crystal  space group  functional  result
cubic Co1 Ga12 Sc4  Im-3m, no. 229  r2SCAN meta-GGA  spectral reflectance R(λ) at 450 nm 57 %; spectral reflectance R(λ) at 550 nm 58 %; spectral reflectance R(λ) at 633 nm 57 %; spectral reflectance R(λ) at 650 nm 57 %
BaLaPd8B2  P6/mmm  r2SCAN meta-GGA  modulus of rigidity 50.0 GPa; Young's modulus E 132 GPa; ν 0.32; calculated density 9.38 g/cm3; inverse volume compressibility 125 GPa; universal anisotropy index (5G_V/G_R + K_V/K_R − 6) 0.24
monoclinic Al3 Ti6 V1  P21/m, no. 11  r2SCAN meta-GGA  average volume of titanium atoms by Bader partitioning 13.8 Å^3; average volume of vanadium atoms by Bader partitioning 19.1 Å^3; average volume of aluminum atoms by Bader partitioning 20.6 Å^3
Eu2ScNbO7  Imma  r2SCAN meta-GGA  net magnetic moment μ 1.09 Bohr magnetons per atom
monoclinic Li4 O6 Rh1 Sn1  C2, no. 5  r2SCAN meta-GGA  hole effective mass along the a axis 2.0 mₑ; hole effective mass perpendicular to the ab plane 7.8 mₑ; hole effective mass along [010] 8.5 mₑ
monoclinic C3 Mn2 U2  C2/m, no. 12  r2SCAN meta-GGA  normalized first moment of the occupied C 2p projected density of states about E_F -3.80 eV
K2PuCl5  Pnma  r2SCAN+rVV10  electron effective mass 7.80 mₑ
orthorhombic Ag1 Ga1 O4 Pd1  Imma, no. 74  r2SCAN meta-GGA  number of 4p electrons per gallium atom in filled states 0.7; occupied Ga 4p band center relative to the valence band maximum -4.84 eV; number of 2p electrons per oxygen atom in filled states 4.9; occupied O 2p band center relative to the valence band maximum -4.04 eV